Computed values

Calculations on the etch step (*Ge)(*GeH)GeF2 + HF(g) + HF(g) → (*GeH)GeF3 + *GeH + HF(g) (HF breaking the Ge-Ge back bond, with a second HF as the proton's relay; once the site has reacted with 1 HF) on Ge(110), with one H on each top Ge atom (1.36 nm² cell) with transition-state theory on HSE06-D3(BJ)//r2SCAN+rVV10 (remark: r2SCAN+rVV10 missed its lab check on barriers; a higher saddle may lie on the way; the relay never takes the proton) yield a log base 10 of the per-second reaction rate constant of the adsorbed species at 25 °C of -16.8, a log base 10 of the per-second reaction rate constant of the adsorbed species at 250 °C of -4.2 and a log base 10 of the per-second reaction rate constant of the adsorbed species at 600 °C of 2.5.
Calculations on the point defect Nb_In in indium aluminum arsenide (In3AlAs4) (P-43m) (chemically ordered alloy) with HSE06 (remark: spin-orbit coupling matters here, and is left out; less sure for a partly filled d or f shell) yield a charge-state transition level (0/+1) referenced to the VBM of 0.54 eV and a charge-state transition level (0/+1) under the CBM of 0.50 eV.
Calculations on the reaction WOF4* → WOF3* + F* on Si-terminated tetragonal WSi2(112) precovered with 7.2 H per nm² (1.24 nm² cell) with RPBE//rev-vdW-DF2 (remark: the barrier may be too high, as the path starts above the reactants' lowest state; the layer rearranges into a higher form than its reference, and a lower one may exist; any barrier to entering the layer is left out) yield a transition-state energy relative to the gas-phase reactant of 0.97 eV.
Calculations on the gas-phase dissociative ionization e⁻ + CrO2H(NMe2) → Cr(O)H(NMe2)⁺ + O + 2 e⁻ with ωB97M-V//ωB97X-D3(BJ) (remark: not checked against measurements; unsure, as CCSD(T) disagrees; the double hybrid and the other functionals disagree; spin-contaminated) yield a 0 K thermochemical threshold energy of 12.98 eV.